[revTPSS] tetragonal SrPd₂As₂ (I4/mmm): N(E) within ~0.2 eV of E_F = 0.380 states/eV per atom
[DFT-PBEsol] LaY (R3m), at 4 GPa: N(E) within ~0.2 eV of E_F = 1.314 states/eV per atom, relative enthalpy ΔH vs. the P6̄m2 polymorph = -49.31 meV/atom
[DFT-r2SCAN] orthorhombic CuRhAl (Pmmm), on the lattice of RuRhAl: N(E) within ~0.2 eV of E_F = 0.440 states/eV per atom, mean magnitude of the group velocity on the Fermi surface = 6.401 10⁵ m/s
[DFT-r2SCAN] Hf2WMoN4 (C2/m), +2.4% uniaxial strain along [010], other dimensions held: N(E) within ~0.2 eV of E_F = 0.261 states/eV per atom, strain-induced change in total energy = 9.309 meV/atom, uniaxial tensile stress (negative in compression) = 11.23 GPa